First-principles data

Compound, System, Theory, Remark, Result
a-Ga-Zn-O (cation ratio Ga:Zn = 1:2), "Zn atom (bonded to 4 O at 1.92 to 2.05 Å) (the lower in coupling of 2 such), defect-free quenched configuration #5", LAK on r²SCAN geometries, "such values missed their lab check; a learned potential made the glass; the sign means little, as η is near 1", quadrupole coupling C_Q of ⁶⁷Zn -22.5 MHz
"*NH3 → *NH2 + *H on PF3*-precovered Ir(111), 2.9 PF3* nm⁻²", supercell area of 1.03 nm², optB88-vdW//rev-vdW-DF2, the same calculation in rev-vdW-DF2 missed its lab check on clean surfaces' barriers; any barrier to entering the layer is left out, energy of the transition state relative to the gas-phase reactant 0.04 eV